First-principles data

[optB86b-vdW] B12PbSn [P4/mmm, tetragonal], at 6 GPa: theoretical bandgap = 0.8 eV